Simulation summary

DFT (r2SCAN) run on V3W2 in R-3m, no. 166 finished: density = 12.07 g/cm³, mean distance to the nearest neighbour = 2.634 Å, lattice constant a = 4.301 Å, lattice constant c = 13.41 Å, mean distance from the W site to its 8 nearest neighbours = 2.646 Å
DFT-PBEsol run on RaFe2Bi2 in I4/mmm, no. 139 finished: density = 9.892 g/cm³, mean distance to the nearest neighbour = 2.874 Å, lattice constant a = 3.871 Å, lattice constant c = 16.93 Å, mean distance from the Fe site to its 4 nearest neighbours = 2.687 Å